Computed values

compound, case, functional, calculated bandgap (at the transition state) [eV]
polar Pca2₁ phase of ZrO2 with 6.25 cat.% Y and compensating vacancies on 1.56% of O sites, "(111) film at -2% biaxial strain, one quasi-random Zr30Y2O63 cell, uniform polarization reversal through the tetragonal structure", HSE06 on r2SCAN+rVV10 geometries, 5.14